ωB97M-V//ωB97X-D3(BJ) gives the gas-phase dissociation HN3⁺ → NNN + H⁺ (parent molecule: hydrazoic acid) (remark: not checked against measurements) a dissociation energy at 0 K of 6.64 eV.

ωB97M-V//ωB97X-D3(BJ) predicts that the gas-phase dissociation Ti(NH2)4⁻ → Ti(NH2)3⁻ + NH2 (remark: not checked against measurements; a ground state's spin is unsure; spin-contaminated) has a dissociation energy at 0 K of 3.96 eV.

ωB97M-V//ωB97X-D3(BJ) gives the gas-phase dissociation GaMe2(NSi2H6)⁺ → GaMe(NSi2H6)⁺ + CH3 (remark: not checked against measurements) a dissociation energy at 0 K of 0.93 eV.

ωB97M-V//ωB97X-D3(BJ) gives the gas-phase dissociation PtHMe3⁻ → PtMe3 + H⁻ (remark: not checked against measurements) a dissociation energy at 0 K of 3.18 eV.

ωB97M-V//ωB97X-D3(BJ) predicts that the breakup of the free negative ion CHClBr⁻ into CHBr and Cl⁻ fragments (remark: not checked against measurements; a ground state's spin is unsure) has a dissociation energy at 0 K of 1.60 eV.

ωB97M-V//ωB97X-D3(BJ) predicts that the gas-phase dissociation SbCl2(OEt)⁺ → SbCl(OEt) + Cl⁺ (remark: not checked against measurements; the ion is at best metastable) has a dissociation energy at 0 K of 6.88 eV.

ωB97M-V//ωB97X-D3(BJ) predicts that the breakup of the free negative ion ZrF2(NH2)⁻ into ZrF(NH2) and F⁻ fragments (remark: not checked against measurements; a ground state's spin is unsure) has a dissociation energy at 0 K of 4.32 eV.

ωB97M-V//ωB97X-D3(BJ) gives loss of OH from gas-phase Nb(OH)4⁺ to form Nb(OH)3⁺ (remark: not checked against measurements) a dissociation energy at 0 K of 4.97 eV.

ωB97M-V//ωB97X-D3(BJ) predicts that the gas-phase dissociation SeCl(OEt)⁻ → SeCl + OEt⁻ (remark: not checked against measurements) has a dissociation energy at 0 K of 2.39 eV.

ωB97M-V//ωB97X-D3(BJ) gives the gas-phase dissociation C5Me5H⁺ → C10H15 (SMILES [CH2]C1=C(C)C(C)C(C)=C1C) + H⁺ (parent molecule: pentamethylcyclopentadiene) (remark: not checked against measurements) a dissociation energy at 0 K of 10.07 eV.

ωB97M-V//ωB97X-D3(BJ) predicts that the fragmentation of gaseous GeCl2(C2H4)⁺ to GeCl(C2H4)⁺ and a neutral Cl atom (remark: not checked against measurements) has a dissociation energy at 0 K of 1.75 eV.

ωB97M-V//ωB97X-D3(BJ) gives the gas-phase dissociation of the weakly bound complex CH2BrI⁻ into CH2Br and I⁻ (remark: not checked against measurements) a dissociation energy at 0 K of 0.28 eV.